Simulation summary

formula  symmetry  functional  result
ScMo  P4/nmm  r²SCAN  imaginary part of the interband dielectric function at 0.5 eV 58; imaginary part of the interband dielectric function at 0.75 eV 47; imaginary part of the interband dielectric function at 1 eV 47; imaginary part of the interband dielectric function at 1.25 eV 36; imaginary part of the interband dielectric function at 1.5 eV 30; imaginary part of the interband dielectric function at 2 eV 22
tetragonal Cu3 Pd1 Sc4  P4/mmm, tetragonal  r²SCAN  imaginary part of the interband dielectric function at 0.5 eV 45; imaginary part of the interband dielectric function at 0.75 eV 32; imaginary part of the interband dielectric function at 1 eV 16; imaginary part of the interband dielectric function at 1.25 eV 8.1; imaginary part of the interband dielectric function at 1.5 eV 5.9; imaginary part of the interband dielectric function at 2 eV 6.3
orthorhombic Ca5 Ga1 Mg2  Pbam, orthorhombic  r²SCAN  imaginary part of the interband dielectric function at 3 eV 3.5; imaginary part of the interband dielectric function at 5 eV 2.9
BaCd2SbAs  P3m1  r2SCAN+rVV10  imaginary part of the interband dielectric function at 3 eV 17; imaginary part of the interband dielectric function at 5 eV 9.1
triclinic C₁₄H₁₆AuS₆  P1̄, triclinic  r2SCAN+rVV10  imaginary part of the interband dielectric function at 0.5 eV 0.57; imaginary part of the interband dielectric function at 0.75 eV 8.5; imaginary part of the interband dielectric function at 1 eV 0.44; imaginary part of the interband dielectric function at 1.25 eV 0.29; imaginary part of the interband dielectric function at 1.5 eV 0.63; imaginary part of the interband dielectric function at 2 eV 0.16
tetragonal Eu1 Ge2 Zn2  I4/mmm, tetragonal  r²SCAN  imaginary part of the interband dielectric function at 3 eV 22; imaginary part of the interband dielectric function at 5 eV 8.3
tetragonal Ga3 La2 Ni4 Sn1  P4̄m2, tetragonal  r²SCAN  imaginary part of the interband dielectric function at 3 eV 9.3; imaginary part of the interband dielectric function at 5 eV 6.7
Sc2Ni4Ga3  Cmce  r²SCAN  imaginary part of the interband dielectric function at 3 eV 11; imaginary part of the interband dielectric function at 5 eV 7.1
monoclinic Al2 Cu8 Ga1  C2/m, monoclinic  r²SCAN  imaginary part of the interband dielectric function at 3 eV 11; imaginary part of the interband dielectric function at 5 eV 7.1
LaSc2Cu4Al  R-3m  r²SCAN  imaginary part of the interband dielectric function at 0.5 eV 69; imaginary part of the interband dielectric function at 0.75 eV 49; imaginary part of the interband dielectric function at 1 eV 52; imaginary part of the interband dielectric function at 1.25 eV 41; imaginary part of the interband dielectric function at 1.5 eV 27; imaginary part of the interband dielectric function at 2 eV 11
monoclinic Ba3 Mg2 Sb4  C2/m, monoclinic  r2SCAN+rVV10  imaginary part of the interband dielectric function at 0.5 eV 0.95; imaginary part of the interband dielectric function at 0.75 eV 0.76; imaginary part of the interband dielectric function at 1 eV 0.91; imaginary part of the interband dielectric function at 1.25 eV 1.2; imaginary part of the interband dielectric function at 1.5 eV 1.8; imaginary part of the interband dielectric function at 2 eV 5.2
tetragonal C1 Ge1 Mg1 Sc2  P4/mmm, tetragonal  r²SCAN  imaginary part of the interband dielectric function at 3 eV 17; imaginary part of the interband dielectric function at 5 eV 7.9
monoclinic As2 Se6 Te1  C2/m, monoclinic  r2SCAN+rVV10  imaginary part of the interband dielectric function at 3 eV 26; imaginary part of the interband dielectric function at 5 eV 8.2
orthorhombic Al1 Ge3 Y3  Cmcm, orthorhombic  r²SCAN  imaginary part of the interband dielectric function at 0.5 eV 36; imaginary part of the interband dielectric function at 0.75 eV 18; imaginary part of the interband dielectric function at 1 eV 16; imaginary part of the interband dielectric function at 1.25 eV 18; imaginary part of the interband dielectric function at 1.5 eV 21; imaginary part of the interband dielectric function at 2 eV 19
orthorhombic Al4 La1 Zn2  Cmmm, orthorhombic  r²SCAN  imaginary part of the interband dielectric function at 3 eV 16; imaginary part of the interband dielectric function at 5 eV 4.3
trigonal Co1 Pt2 Te6  P3̄1m, trigonal  r2SCAN+rVV10  imaginary part of the interband dielectric function at 3 eV 13; imaginary part of the interband dielectric function at 5 eV 6.6